First-principles data

Formula  System  Functional  Remark  Result
pyridine adsorbed on fluorinated α-Al2O3(0001), with 5.1 terminal F and 5.1 bridging F per nm²  molecular adsorption, coverage 0.73 nm⁻²  RPBE-D3//r2SCAN+rVV10  not checked against measurements; a bond of the surface opens  adsorption energy (negative if bound) -1.62 eV
HCOOH on N(CH3)2-precovered Mo(110) (2.7 N(CH3)2/nm²)  simulation cell of 1.12 nm² in the surface plane  r2SCAN+rVV10//rev-vdW-DF2  the same calculation in rev-vdW-DF2 missed its lab check on clean surfaces  adsorption energy (negative if bound) -1.82 eV; change in adsorption energy from the clean surface (positive if weaker) 0.11 eV
(CH3)3CNH2 adsorbed on Ir(111) precovered with 2.9 CH2CHCH2 per nm²  1.03 nm² cell  r2SCAN+rVV10//rev-vdW-DF2  the same calculation in rev-vdW-DF2 missed its lab check on clean surfaces  adsorption energy (negative if bound) -1.33 eV; change in adsorption energy from the clean surface (positive if weaker) 0.50 eV
CH4 on the fluorinated (001) surface of monoclinic ZrO2 carrying 7.5 bridging F atoms per nm²  molecular adsorption, coverage 0.93 nm⁻²  RPBE-D3//r2SCAN+rVV10  not checked against measurements  adsorption energy (negative if bound) -0.21 eV
N2 adsorbed on Ru(0001) precovered with 2,4-dimethylpentadienyl at 1.3 per nm²  1.59 nm² cell, dmpd: 2,4-dimethylpentadienyl  optB88-vdW//rev-vdW-DF2  the same calculation in rev-vdW-DF2 missed its lab check on clean surfaces  adsorption energy (negative if bound) -0.73 eV
atomic Cl adsorbed on Si-terminated IrSi(011) (axes b < a < c) precovered with 19.1 Ir per nm²  1.57 nm² cell  RPBE//rev-vdW-DF2  the same calculation in rev-vdW-DF2 missed its lab check on clean surfaces  adsorption energy (negative if bound) -2.84 eV; change in adsorption energy from the clean surface (positive if weaker) 0.46 eV
AsH3 on hydroxylated m-HfO2(-111) (2.3 terminal OH, 2.3 bridging OH, 2.3 H2O per nm²)  molecular adsorption, coverage 0.76 nm⁻²  ωB97M-V//r2SCAN+rVV10  not checked against measurements  adsorption energy (negative if bound) -0.56 eV
HfI4 adsorbed on Hf/N-terminated HfN(100)  -  optB88-vdW//rev-vdW-DF2  the same calculation in rev-vdW-DF2 missed its lab check  adsorption energy (negative if bound) -4.97 eV; formation energy (against Hf(s), HI(g) and H2(g)) -10.20 eV
AlH(CH3)2 on Al/Sc-terminated Al3Sc(111) with 5.2 preadsorbed I atoms/nm²  simulation cell of 1.16 nm² in the surface plane  RPBE//rev-vdW-DF2  the same calculation in rev-vdW-DF2 missed its lab check on clean surfaces; an adsorbed state may be short-lived  adsorption energy (negative if bound) -0.20 eV
Si(OEt)4 adsorbed on fluorinated bixbyite In2O3(111), with 3.4 bridging F per nm²  coverage 0.56 per nm², intact  HSE06-D3//r2SCAN+rVV10  not checked against measurements; a bond of the surface opens  adsorption energy (negative if bound) -2.17 eV
adsorbed AlI3 on iPr-dad-precovered (1.2 nm⁻²) Al/Ni-terminated NiAl(110)  1.64 nm² cell, iPr-dad: 1,4-diisopropyl-1,4-diazabutadiene  RPBE//rev-vdW-DF2  the same calculation in rev-vdW-DF2 missed its lab check on clean surfaces; an adsorbed state may be short-lived  adsorption energy (negative if bound) -0.46 eV
N2H4 adsorbed on bare GaAs(110)  coverage 0.74 per nm², intact  RPBE-D3//r2SCAN+rVV10  the same calculation in r2SCAN+rVV10 missed its lab check  adsorption energy (negative if bound) -1.18 eV
atomic I adsorbed on Si-terminated CoSi2(111) precovered with 1.3 iPr-amd per nm²  1.49 nm² cell, iPr-amd: N,N'-diisopropylacetamidinate  optB88-vdW//rev-vdW-DF2  the same calculation in rev-vdW-DF2 missed its lab check on clean surfaces  adsorption energy (negative if bound) -2.55 eV
HI adsorbed on Al/Co-terminated CoAl(110) precovered with 3.3 I per nm²  0.91 nm² cell  r2SCAN+rVV10//rev-vdW-DF2  the same calculation in rev-vdW-DF2 missed its lab check on clean surfaces; the slab's lower magnetic state isn't used  adsorption energy (negative if bound) -0.90 eV; change in adsorption energy from the clean surface (positive if weaker) -0.13 eV
pyridine adsorbed on Ge(110), with one H on each top Ge atom  coverage 0.74 per nm², intact  RPBE-D3//r2SCAN+rVV10  not checked against measurements  adsorption energy (negative if bound) -0.35 eV
SiMe3Cl adsorbed on fluorinated bixbyite Y2O3(111), with 9.3 F per nm²  molecular adsorption, coverage 0.52 nm⁻²  RPBE-D3//r2SCAN+rVV10  not checked against measurements; one of several forms of this termination; at best metastable, as a reacted form is lower in r2SCAN+rVV10  adsorption energy (negative if bound) -0.49 eV